Calculated properties

We ran HSE06 on K2Ba5F12 [R-3m, no. 166] and found that its calculated direct band gap is 7.73 eV.